Task: estimate the r²SCAN result for LaNi2Zn [R-3m, #166].
Answer: mean Bader charge (La) 1.36 e, mean Bader charge (Ni) -0.62 e and mean Bader charge (Zn) -0.12 e